h-BN [P6_3/mmc], (v_B + H_i) complex, at the measured lattice, charge -2, atom: N with 2 B at 1.38 Å, 1.5 Å from the defect / r²SCAN ΔSCF (remark: such values missed their lab check) / ΔBE(N 1s) vs. defect-free bulk: -4.46 eV / initial-state N 1s binding-energy shift with respect to the pristine crystal: -4.20 eV / final-state contribution to the N 1s core-level shift relative to the perfect crystal: -0.26 eV
OH-terminated β-Ga2O3(010) with 5.8 terminal and 5.8 bridging hydroxyls per nm², N atom (in C6H18N3Ti; bonded to 2 C and Ti, and to Ga of the surface) of the adsorbed product of the step O-H* + Ti(NMe2)4 → O-Ti(NMe2)3* + HNMe2, θ = 0.73 nm⁻² / HSE06 ΔSCF on r²SCAN+rVV10 geometries (remark: not checked against measurements; the product may have lower forms) / ΔE_B(N 1s) relative to N bound to 2 C and Ti in TDMAT vapor: 0.02 eV
bare monoclinic HfO2(-111), N atom (bonded to 2 C and Ta, and to Hf of the surface; one of 2 alike) of intact adsorbed Ta(NMe2)5, coverage 0.76 per nm² / PBEsol ΔSCF on r²SCAN+rVV10 geometries (remark: not checked against measurements; partly dissociated, with a bond stretched by over 18%) / nitrogen 1s core-level binding-energy shift relative to N bonded to 2 C and Ta in gaseous Ta[N(CH3)2]5, mean of 5 atoms of this kind: -0.07 eV
fluorinated wurtzite ZnO(10-10), with 11.9 F per nm², N atom (bonded to 2 H and C, and to Zn of the surface; donating an H bond to F) of intact adsorbed aniline, coverage 0.75 per nm² / r²SCAN ΔSCF on r²SCAN+rVV10 geometries (remark: not checked against measurements; the surface is metastable, as it has a lower form; a bond of the surface opens) / N 1s photoemission binding-energy shift ΔE_b from the N site bonded to 2 H and C in an isolated aniline molecule: 1.84 eV / initial-state part of the N 1s shift (relative to N bonded to 2 H and C in gaseous aniline): 3.03 eV / final-state (screening) part of the N 1s shift (relative to N bonded to 2 H and C in gaseous aniline): -1.19 eV
fully strained Al0.25Ga0.75N on (0001) GaN, N atom (bonded to 4 Ga at 1.95 to 2.08 Å; 3.0 Å from the defect's centre; 6.2 Å into the GaN from the interface at the N face (000-1) of GaN) at an N vacancy (charge -1; 6.2 Å into the GaN from the interface at the N face (000-1) of GaN) in a stack / HSE06 ΔSCF (remark: atoms' shifts narrowly missed their lab check; one small model of the interface; the alloy is an ordered stand-in) / N 1s XPS peak shift towards higher binding energy from the mean peak position inside defect-free GaN: -0.42 eV
bare RuAl(110), N atom (in C8H24N4Ta; bonded to 2 C and Ta; N-C 1.45 Å, N-Ta 2.04 Å) of reacted Ta(NMe2)5 (split into C8H24N4Ta (on Al and Ru), C2H5N (on Al and Ru) and H (on Ru)), coverage 1.00 per nm² / PBEsol ΔSCF on r²SCAN+rVV10 geometries (remark: not checked against measurements; other products may be lower; the hole is probably overscreened in this small cell; a charge-transfer final state, so the main line may lie higher) / core-level N 1s binding-energy shift (relative to N bonded to 2 C and Ta in gaseous Ta(NMe2)5, a mean over 5 such atoms, after adding the adsorbate-free surface's work function): 0.20 eV
SiO2 on the polar planes of Al0.25Ga0.75N, N atom (bonded to 1 Al at 1.80 Å and 3 Ga at 1.90 to 1.96 Å; 1.9 Å from the defect's centre; 1.6 Å into the Al0.25Ga0.75N from the interface at the metal face (0001) of Al0.25Ga0.75N) at a Ga dangling bond (backed by three N) (charge +1; 0.7 Å into the Al0.25Ga0.75N from the interface at the metal face (0001) of Al0.25Ga0.75N) in a stack / PBEsol ΔSCF on HSE06 geometries (remark: atoms' shifts narrowly missed their lab check; one small model of the interface) / ΔE_B(N 1s) relative to the same atom in the defect-free system: 0.50 eV / N 1s ΔBE, initial-state part (with defect minus without, same atom): 0.43 eV / final-state term of ΔE_B(N 1s) relative to the same atom in the defect-free model: 0.07 eV
surface-hydroxylated m-ZrO2(-111) (4.5 OH_br/nm²), N atom (in C6H17HfN2O; bonded to 2 C and Hf, and to Zr of the surface) of the adsorbed product of the step O-Hf(NEtMe)3* + H2O → O-Hf(NEtMe)2(OH)* + HNEtMe (earlier: Hf(NEtMe)4 binds at O-H and loses NEtMe as HNEtMe), θ = 0.75 nm⁻² / PBEsol ΔSCF on r²SCAN+rVV10 geometries (remark: not checked against measurements; the product may have lower forms) / binding-energy offset of the N 1s photoemission line from that of N bonded to one Hf and 2 C in Hf(NMeEt)4 gas: -0.26 eV
TaN(001)–amorphous Al2O3–TaN(001) junction with O added at an areal density of 4.8 nm⁻², N atom (bonded to 4 Ta at 2.06 to 2.38 Å and 1 La at 2.48 Å; bonded to the added La; in the electrode's outer plane) at La on Ta's site (0.8 Å outside the electrode's outer plane) in a stack / PBEsol ΔSCF on r²SCAN geometries (remark: atoms' shifts narrowly missed their lab check; one small model of the interface; the stack has a lower, rebuilt form; includes a wider rearrangement of the stack; atoms move off their sites) / ΔE_B(N 1s) relative to the same atom in the defect-free system: -0.58 eV / N 1s ΔBE, initial-state part (with defect minus without, same atom): -0.64 eV / final-state term of ΔE_B(N 1s) relative to the same atom in the defect-free model: 0.06 eV
bare W(110), N atom (in NH2; bonded to 2 H, and to 2 W of the surface) of the adsorbed product of the step NH3 → NH2* + H* (NH3 dissociates at a bond to H), coverage 0.88 per nm² / r²SCAN ΔSCF on r²SCAN+rVV10 geometries (remark: not checked against measurements; the product may have lower forms) / shift in N 1s core ionisation energy (binding energy plus adsorbate-free surface work function) relative to nitrogen attached to 3 H in NH3 gas: -2.39 eV / initial-state N 1s binding energy shift (vs. N bound to 3 H in gaseous NH3, work function of the adsorbate-free surface added): 1.92 eV / final-state (FS) term of the N 1s CLS (ref. N bound to 3 H in NH3 gas, adsorbate-free surface WF added): -4.31 eV
AlN(10-10), with one NH2 on each top Al and one H on each top N, N atom (in CH6AlN2; bonded to 2 H and N; accepting an H bond from N) of the adsorbed product of the step N-AlMe2* + N2H4 → N-AlMe(NHNH2)* + CH4 (earlier: AlMe3 monomer binds at N-H and loses Me as CH4), coverage 1.08 per nm² / HSE06 ΔSCF on r²SCAN+rVV10 geometries (remark: not checked against measurements; the product may have lower forms) / N 1s XPS chemical shift referenced to the N atom bonded to N and 2 H in the free N2H4 molecule: -1.86 eV
pristine copper (100) substrate, N atom (bonded to O, and to 4 Cu of the surface) of intact adsorbed NO, θ = 0.99 nm⁻² / PBEsol ΔSCF on r²SCAN+rVV10 geometries (remark: not checked against measurements) / shift in N 1s core ionisation energy (binding energy plus adsorbate-free surface work function) relative to nitrogen attached to 3 H in NH3 gas: -1.34 eV